DFT results

Q: What does r2SCAN give for tetragonal IrNb2Ti2 in I4/mmm?
A: The imaginary part of the interband dielectric function at 3 eV is 17 and the imaginary part of the interband dielectric function at 5 eV is 14.

Q: What does r2SCAN+rVV10 give for monoclinic C4H12O3Si in P2_1/c?
A: The energy above hull (E_hull) is 355 meV per atom, the cohesive energy (E_coh) is 4.04 eV/atom and the theoretical density is 1.31 g cm⁻³.

Q: What does HSE06 give for trigonal AsCl6CoTl in P312?
A: The calculated Eg is 3.32 eV.

Task: estimate the r2SCAN result for tetragonal BaHgO7Pa2 in I-4m2.
Answer: avg. Bader vol. (Ba) 22.5 Å3, avg. Bader vol. (Hg) 23.8 Å3, avg. Bader vol. (Pa) 16.1 Å3 and avg. Bader vol. (O) 16.1 Å3

Task: estimate the r2SCAN result for MgRu5Al6 in Immm.
Answer: bulk elastic modulus 186 GPa

Q: What does r2SCAN give for tetragonal AlHf2Ni2 in P4/mbm?
A: The shear modulus is 70.0 GPa, the Young's modulus (Y) is 183 GPa, the Poisson's ratio is 0.31, the theoretical density is 10.5 g cm⁻³, the bulk modulus B is 157 GPa and the universal anisotropy index (5G_V/GR + KV/KR − 6) is 0.28.

Q: What does r2SCAN give for rhombohedral AlPdSc4Zn2 in R-3m?
A: The bulk elastic modulus is 90 GPa.

Q: What does HSE06 give for trigonal AuSbTe in P3m1?
A: The calculated Eg is 0.00 eV.

Q: What does r2SCAN+rVV10 give for triclinic C13H16N2O4 in P-1?
A: The 2p orbital population per C atom (occupied states) is 2.7, the occupied C 2p band centre relative to the VBM is -5.01 eV, the 1s orbital population per H atom (occupied states) is 0.6, the occupied H 1s band centre relative to the VBM is -5.80 eV, the 2p orbital population per O atom (occupied states) is 4.8 and the occupied O 2p band centre relative to the VBM is -4.08 eV.

Task: estimate the r2SCAN result for La3Rh2Pd2Ge4 in Immm.
Answer: avg. Bader vol. (La) 21.7 Å3, avg. Bader vol. (Rh) 19.2 Å3, avg. Bader vol. (Pd) 23.4 Å3 and avg. Bader vol. (Ge) 19.8 Å3

Task: estimate the r2SCAN result for monoclinic magnesium pyrovanadate (Mg2V2O7) in C2/c.
Answer: 3d orbital population per V atom (occupied states) 2.9, occupied V 3d band centre relative to the VBM -3.03 eV, 2p orbital population per O atom (occupied states) 5.0 and occupied O 2p band centre relative to the VBM -1.95 eV

Q: What does r2SCAN give for rhombohedral C5Ti8 in R-3m (remark: metallic, and in good metals electrons carry most of the heat)?
A: The electronic contribution to the thermal conductivity at 300 K (Wiedemann–Franz law) is 17 W/mK, the ratio of bulk modulus to shear modulus is 2.28, the compressional wave velocity is 7.50 km/s, the vt is 3.95 km/s, the Debye sound velocity vD is 4.41 km/s, the TD is 569 K and the lower limit of lattice thermal conductivity is 1.6 W/mK.